Task: estimate the HSE06 on r2SCAN geometries result for an O atom (bonded to 2 In and 1 Ga; 3.16 Å from the defect) at interstitial H (charge -1; as a hydroxyl; nearest metals Zn at 2.3 Å, In at 2.5 Å, In at 2.6 Å, In at 3.0 Å and Ga at 3.5 Å) in low-density a-InGaZnO4 (ρ = 5.53 g/cm³) (remark: such values missed their lab check; a learned potential made the glass; metals trap two of the electrons, and in HSE06 such forms are almost never as stable as charge +1; includes a lasting rearrangement of the glass).
Answer: quadrupole coupling C_Q of ¹⁷O 4.46 MHz